Calculated properties

In3PAs2 (No. 44)
functional: PBEsol
formation energy: -0.2 eV per atom

Bi2Au3 (No. 164)
functional: PBEsol
remark: doubtful: it includes the strain energy of another functional's geometry
formation energy: 0.0 eV per atom

ideal beta-cristobalite GeO2
functional: LDA
formation energy: -1.8 eV per atom
measured: GeO2 (amorphous): formation enthalpy = -129.08 kcal/mol

LaLi (Pm-3m)
functional: PET-OMAD-S (machine-learned potential)
formation energy: 0.1 eV per atom